SrBi2O(BO3)2 in P6_3/m
functional: r²SCAN+rVV10 shifted to the HSE06 gap
refractive index perpendicular to the c axis at 589 nm: 2.22
refractive index for 589 nm light polarised parallel to the c-axis: 2.13

Ba8IrPt3 in R-3m
functional: r²SCAN+rVV10
CIELAB lightness: 65
color coordinate a*: -9
CIELAB b* (+ yellow, − blue): 10
CIELAB chroma C*: 14